Simulation summary

HSE gives Ge on Zr's site next to interstitial F in monoclinic ZrO2 (P21/c) (charge 0, spin 1/2, about C1 symmetry, nucleus: F with 3 Zr at 2.15 to 2.64 Å and 3 O at 2.40 to 2.46 Å, part of the defect, 2.4 Å from the atom with the most spin) (remark: a lower, rearranged state exists; in a test radical the isotropic part was over 25% off the all-electron value) an isotropic ¹⁹F hyperfine coupling constant of -6.86 MHz and an anisotropic hf coupling A_aniso of ¹⁹F (A∥ = A_iso + 2A_aniso) of -2.74 MHz.